AgTiVO5 in Cc / DFT-r2SCAN / density 4.57 g/cc / E$_{hull}$ (compound itself excluded from the hull) 13 meV atom⁻¹ / cohesive energy 5.70 eV atom⁻¹
Cu$_{3}$P$_{2}$O$_{8}$ in P$\bar{1}$ / r2SCAN+rVV10 / density 4.54 g/cc / E$_{hull}$ (compound itself excluded from the hull) -17 meV atom⁻¹ / cohesive energy 4.96 eV atom⁻¹
MnInF3 in P213 / r2SCAN+U / density 4.66 g/cc / E$_{hull}$ (compound itself excluded from the hull) 88 meV atom⁻¹
Mn$_{3}$TaTi$_{2}$Ge$_{3}$ in Amm2 / DFT-r2SCAN / density 7.99 g/cc / E$_{hull}$ (compound itself excluded from the hull) -10 meV atom⁻¹ / cohesive energy 4.80 eV atom⁻¹ / Fermi-level density of states 0.29 per eV per atom
HoCr2Si2 in I4/mmm / DFT-r2SCAN / density 6.46 g/cc / Fermi-level density of states 0.422 per eV per atom
zinc-blende GdO / DFT-r2SCAN / density 7.49 g/cc / cohesive energy 6.33 eV atom⁻¹
In$_{2}$AuAgTe$_{4}$ in P$\bar{4}$2m / DFT-r2SCAN / density 6.26 g/cc / E$_{hull}$ (compound itself excluded from the hull) 10 meV atom⁻¹ / cohesive energy 2.87 eV atom⁻¹
PdP$_{2}$S$_{4}$ in P2$_{1}$/c, spin-paired calculation / r2SCAN+rVV10 / density 3.24 g/cc / cohesive energy 3.64 eV atom⁻¹